Calculated properties

With LAK + Landauer transport, we obtain for the P-decorated (202̄1)[12̄10] symmetric tilt grain boundary in hcp Ru (solute in place of Ru, solute density per area 4.18 nm⁻²) (remark: the same calculation in r2SCAN missed its lab check on pure metals' clean boundaries; may not be converged) an increase in resistance-area product over the clean boundary of 0.232 fΩ m², an areal resistance of 0.698 fΩ m², an average electron reflection coefficient of 51.2 % and a Landauer–Büttiker conductance per unit area of 0.7337 ×10¹⁵ S/m².
With LAK + Landauer transport, we obtain for C at the asymmetric 61.9° grain boundary (1 -5 5)/(-7 -1 1) (Σ17) in bcc Mo (lowest-energy solute arrangement identified, 5.64 per nm²) (remark: the same calculation in r2SCAN missed its lab check on pure metals' clean boundaries; a lower structure may exist) an increase in resistance-area product over the clean boundary of 0.357 fΩ m², an areal resistance of 1.38 fΩ m², a mean electron reflection probability for incidence from the (1 5̄ 5) grain of 60.5 %, a mean electron reflection probability for incidence from the (7̄ 1̄ 1) grain of 62.8 % and a Landauer–Büttiker conductance per unit area of 0.4463 ×10¹⁵ S/m².